DFT results

the gas-phase dissociative ionization e⁻ + SnCl2(py) → SnCl(py) + Cl⁺ + 2 e⁻, py: pyridine by PBE0-D3(BJ)//ωB97X-D3(BJ) (remark: not checked against measurements) → thermochemical threshold energy at 0 K 16.99 eV
gas-phase reaction AlMe2(NMe2) → AlMe2 + NMe2 by PBE0-D3(BJ) → Al-N distance to the leaving ligand in the reactant 1.781 Å, total Wiberg-Mayer bond order to the leaving ligand 0.92, relaxed force constant of the bond that breaks 371 N/m, Bader charge on the leaving ligand in the reactant -0.80 e, electronic dissociation energy to unrelaxed fragments 393 kJ/mol
hafnium zirconium oxide HfZrO₄ (space group #2), carbon substituting for oxygen (CO), ordered alloy, Wyckoff 2i, site environment 1 Hf + 2 Zr + 1 O, d_avg = 2.20 Å by HSE06 (remark: a charge may not be stable; the host's gap may be too narrow) → transition level above valence band (+3/+2) 3.03 eV, transition level below conduction band (+3/+2) 2.42 eV, transition level above valence band (+2/+1) 3.04 eV, transition level below conduction band (+2/+1) 2.41 eV, transition level above valence band (+1/0) 3.13 eV, transition level below conduction band (+1/0) 2.32 eV
amorphous indium gallium zinc oxide with an atomic ratio of In:Ga:Zn = 1:4:1, In atom (neighbours O at 2.06, 2.11, 2.14, 2.20 and 2.24 Å; nearest metal Zn at 2.94 Å; 4.86 Å from the defect) at an O vacancy (charge +1; the missing O was bonded to 1 In and 2 Ga; nearest metals Ga at 1.5 Å, Ga at 1.8 Å, In at 2.2 Å, Ga at 3.4 Å and In at 3.4 Å) by r²SCAN (remark: not checked against measurements; a learned potential made the glass; this method's Ga and In couplings were 30 to 70% too small in two measured radicals; the isotropic part lacks core polarization; this form is never the stable one in HSE06) → isotropic ¹¹⁵In hyperfine coupling 48.3 MHz, principal ¹¹⁵In hyperfine value (smallest in size) 45.9 MHz, principal ¹¹⁵In hyperfine value (middle in size) 46.6 MHz, principal ¹¹⁵In hyperfine value (largest in size) 52.4 MHz
clean Si(001)-2×1, reaction Si2Cl6(g) → Si2Cl5* + Cl* (dissociative adsorption; the two halves go to the two atoms of one dimer) at whichever two nearby dimer atoms give the lowest path (bare Si and bare Si), 2.36 nm² cell by transition-state theory on rev-vdW-DF2//r²SCAN+rVV10 (remark: r2SCAN+rVV10 missed its lab check on barriers; a lower path may exist) → log10 of the rate constant of crossing the barrier in s⁻¹ (from the adsorbed state, 800 °C) 10.4, log10 of the rate constant of crossing the barrier in s⁻¹ (from the adsorbed state, 1000 °C) 10.7
pair of identically oriented H-MoTe₂ monolayers gliding over each other from AbA BcB to AbA CaC stacking, stacking written from the bottom layer up, anion sites capitalized by rev-vdW-DF2 (remark: not checked against measurements; sensitive to the choice of valence shells) → energy of a shear domain wall (Frenkel-Kontorova model) 0.915 eV/nm, energy of a tensile domain wall (Frenkel-Kontorova model) 1.466 eV/nm, width of a tensile domain wall (Frenkel-Kontorova model) 5.23 nm
α-Al₂O₃, native oxygen interstitial (Oᵢ), charge 0, atom: O with 1 O at 1.47 Å and 2 Al at 1.84 to 1.92 Å, part of the defect by PBEsol ΔSCF on r²SCAN geometries (remark: such values missed their lab check) → core-level O 1s binding-energy shift (relative to the perfect crystal) 1.36 eV
CCHCHCCHC(C)O(a) → CCHCHCCHCC(a) + O(a) on the Rh(211) facet by harmonic transition-state theory on RPBE//rev-vdW-DF2 → log10 of the forward rate constant in s⁻¹ (200 °C) 2.6, log10 of the forward rate constant in s⁻¹ (300 °C) 4.5, log10 of the forward rate constant in s⁻¹ (400 °C) 5.8, log10 of the backward rate constant in s⁻¹ (300 °C, per site at unit coverages) 1.7
O interstitial at the asymmetric Σ23 (5 1̄4 3)/(5̄ 1̄3 6) grain boundary in bcc Mo (40.5° misorientation), 86 sites prescreened with a machine-learned potential, this one at rank 3 from the most stable, 0.66 solute atoms per square nanometre by LAK + Landauer transport (remark: the same calculation in r2SCAN missed its lab check on pure metals' clean boundaries) → specific resistance added to the clean boundary's 0.025 fΩ m², specific resistance 1.00 fΩ m², mean electron reflection probability (incident from the (5 -14 3) grain) 54.4 %, mean electron reflection probability (incident from the (-5 -13 6) grain) 53.6 %, Landauer conductance per area 0.5395 ×10¹⁵ S/m²
a-Al₂O₃/a-InGaZn₄O₇ interface with a nearby oxygen vacancy, z = 2.2 Å into a-InGaZn₄O₇ (z = 0 at interface 1), bonding neighbors: 4 Zn by HSE06 (remark: one site in one model; a metastable level; the glass itself may hold the carrier; a lower structure may be missing; this method missed its lab check) → transition level above valence band of amorphous InGaZn4O7 (+2/+1) 2.22 eV, transition level below conduction band of amorphous InGaZn4O7 (+2/+1) 0.25 eV, transition level above valence band of amorphous Al2O3 (+2/+1) 2.01 eV, transition level below conduction band of amorphous Al2O3 (+2/+1) 3.43 eV
4H-SiC (space group P63mc), B on Si's site next to interstitial H, 4H polytype, charge -1, spin 1/2, on the hexagonal site of Si, about C3v symmetry, nucleus: Si with 4 C at 1.88 to 1.91 Å, 3.09 Å from the atom with the most spin, mean of 6 alike by DD-PBE0 on HSE06 geometries (remark: the isotropic part lacks core polarization) → isotropic ²⁹Si hyperfine coupling a -8.11 MHz, axial ²⁹Si hyperfine coupling b (A∥ = a + 2b) -1.68 MHz
amorphous SiO₂ with 4.1 OH/nm², reaction O-H* + Ru(EtCp)2 → O-Ru(EtCp)* + EtCpH (Ru(EtCp)2 = bis(ethylcyclopentadienyl)ruthenium) at a full inhibitor layer of pivalic acid (bound by tBuCOOH + OH* → C5H9O2* + H2O; 2.8 per nm²), cell footprint 1.45 nm² by ωB97M-V//r²SCAN+rVV10 (remark: not checked against measurements; one patch of a glass that a learned potential made; the slab has a lower form) → transition-state energy (relative to the separated reactants) 2.73 eV, activation barrier (from the adsorbed state) 3.54 eV, reaction energy (from the separated reactants to the adsorbed products) 1.94 eV, reaction energy (from the separated reactants to the separated products) 2.02 eV
cyclo[CH2CHCHCHCHCH] adsorbed on Ru(10-11) by rev-vdW-DF2 → shortest bond from adsorbate C to surface Ru 2.13 Å, longest C-C bond length within the adsorbate 1.51 Å
H₂ interstitial in amorphous In-Ga oxide with a cation ratio of In:Ga = 1:2, mean over sites next to voids by r²SCAN (remark: a learned potential made the glass; not checked against measurements) → lowest single-hop barrier (charge 0, from H2 to one H on metal and a hydroxyl) 0.69 eV, lowest single-hop barrier (charge 0, H2 moves to another place) 1.04 eV
SiH₃O⁻ + GaCl₂ fragmentation channel in DEA to gaseous GaCl₂(OSiH₃) by CCSD(T)//ωB97X-D3(BJ) (remark: not checked against measurements) → thermochemical threshold energy at 0 K 1.32 eV
bare Cu(111) surface, reaction Hf(OtBu)4 → Hf(OtBu)3* + OtBu* (Hf(OtBu)4 = tetrakis(tert-butoxo)hafnium) at a full inhibitor layer of pyridine (bound by pyridine → C5H4N* + ½ H2; 4.7 per nm²), less one molecule per cell,, 10 Pa gas pressure, 1.48 nm² cell by transition-state theory on rev-vdW-DF2//r²SCAN+rVV10 (remark: not checked against measurements; a surface atom is drawn up, over an unknown barrier; from a constrained structure, not a true saddle; the final products' energy is unknown; with estimated vibrations) → log10 of the net rate per site in s⁻¹, ignoring competing reactions (150 °C) -38.3, log10 of the net rate per site in s⁻¹, ignoring competing reactions (250 °C) -31.9, log10 of the net rate per site in s⁻¹, ignoring competing reactions (350 °C) -27.4